o-Fe<sub>7</sub>C<sub>3</sub> [Pnma] was studied in HSE06+D3 (remark: in its own antiferromagnetic order), where its magnetic moment per atom equals 0.00 Bohr magnetons per atom. As measured, NiCr2O4 (Fd-3m) has a saturation moment per atom of 0.0471 μB (spinel, 4 K). cubic nickel chromite (NiCr<sub>2</sub>O<sub>4</sub>) [Fd-3m] was studied in HSE06+D3 (remark: D3 may have made this false; in its own antiferromagnetic order), where its magnetic moment per atom equals 0.00 Bohr magnetons per atom.